Computed values

In<sub>2</sub>AlP<sub>2</sub>As in P3m1, trigonal by GFN1-xTB (tight binding) (remark: without LO-TO splitting) -> ω<sub>max</sub>(Γ) 409 cm-1
WReS3Se in P3m1 by r²SCAN+D3(BJ) (remark: without LO-TO splitting) -> ω<sub>max</sub>(Γ) 436 cm-1
Sc2NiBi in Amm2 by PET-OMat-S (machine-learned potential) (remark: without LO-TO splitting) -> ω<sub>max</sub>(Γ) 214 cm-1
intermetallic Zr<sub>2</sub>Ni<sub>2</sub>Sn in Cmmm, orthorhombic, +1.5% biaxial strain in the (010) plane by DFT-LDA (remark: without LO-TO splitting) -> ω<sub>max</sub>(Γ) 259 cm-1
SrSiTeO<sub>6</sub> in P-6c2, hexagonal, on the lattice of BaSiTeO6 by r²SCAN+D3(BJ)-ATM (remark: without LO-TO splitting) -> ω<sub>max</sub>(Γ) 798 cm-1
cadmium selenide (CdSe) in R-3m, rhombohedral by r²SCAN+rVV10 (remark: without LO-TO splitting) -> ω<sub>max</sub>(Γ) 209 cm-1
InAlAsP in P-4m2, tetragonal by DFT (PBEsol) (remark: without LO-TO splitting) -> ω<sub>max</sub>(Γ) 401 cm-1
magnesium carbide (Mg<sub>2</sub>C<sub>3</sub>) in C2/m, monoclinic, +2.4% uniaxial strain along [001] by DFT-LDA (remark: without LO-TO splitting) -> ω<sub>max</sub>(Γ) 1750 cm-1